Computed values

- short-circuited W(110)/ZrO2(001)/W(110) capacitor with a polar Pca2_1 film, 8 cation planes thick, bcc W strained to fit the film, abrupt single-domain model, polarization counted from cubic fluorite, with 1 O added for each outermost cation at its top interface, polarized toward the top interface: RPBE on r2SCAN+rVV10 geometries (remark: not checked against measurements) out-of-plane electric field in the film (negative if it opposes the polarization) -1.1 MV/cm